Simulation summary

| Formula | Space group | Case | Theory | Remark | Mean electron mass [electron masses] |
|---|---|---|---|---|---|
| Li₂TaNbO₆ | C2/m | - | DFT (PBEsol) | doubtful | 3.57 |
| Hf₂SnGeO₈ | Immm | - | DFT (PBEsol) | - | 0.34 |
| AlBN₂ | Pmm2 | at p = 2 GPa | DFT-LDA | - | 0.51 |
| YScIn₂N₄ | Fmmm | - | DFT-LDA | - | 0.19 |
| ScBN₂ | P3m1 | - | optB88-vdW | - | 1.02 |
| polar orthorhombic hafnia | Pca2₁ | (001) plane strained biaxially by +1.5%, remaining dimensions unchanged | DFT (PBE) | - | 1.94 |
| HfZrO₃Se | Pmm2 | - | DFT (PBE) | doubtful: it relaxed to a cell whose proportions differ from the given one's by over 8% | 0.82 |
| SnMgO₂ | - | free-standing 2D crystal, under an in-plane biaxial strain of -2% | GLLB-SC | - | 0.67 |
| YSc₂GaN₄ | R3m | - | DFT (PBE) | - | 0.34 |
| Cu2ScAlO4 | C2/m | on the lattice of Cu2InAlO4 | DFT (r2SCAN) | - | 0.67 |
| WMo3S8 | - | sheet, +4.5% uniaxial strain along a shortest lattice vector | GLLB-SC | - | 0.37 |
| Sc₂GaAlO₆ | P6̄m2 | (0001) plane strained biaxially by -3.6%, remaining dimensions unchanged | DFT (r2SCAN) | - | 0.64 |
| InGaAlN₃ | Cm | - | DFT-LDA | - | 0.18 |
| TiSn₂S₃Se₃ | P3m1 | +0.8% (0001) biaxial strain | r2SCAN+rVV10 | - | 0.84 |
| Bi2Sb4SeTe8 | Cm | - | r2SCAN+D3(BJ) | doubtful | 0.15 |
| KScSn₂O₆ | Pmm2 | - | DFT (PBE) | - | 0.29 |
| Al₂PAs | R3m | - | mBJ | - | 0.37 |
| KLuTi₂O₆ | Amm2 | - | DFT (PBE) | - | 1.89 |
| TaNbO5 | Pmc21 | -0.75% biaxial strain in the (001) plane | DFT (PBE) | - | 0.77 |
| HgSiO3 | R32 | - | DFT (r2SCAN) | - | 0.20 |
| YAl₂N₃ | Cmc2₁ | uniaxial strain ∥ [010]: +1% | DFT (PBE) | - | 0.61 |
| beta-NaFeO2-type zinc germanium nitride | - | - | rSCAN | - | 0.18 |
| Ga₂AlAs₃ | Imm2 | uniaxial strain ∥ [010]: +0.8% | DFT (PBE) | - | 0.04 |
| Ba₂CaSn₃O₉ | P3̄m1 | - | DFT (r2SCAN) | - | 0.21 |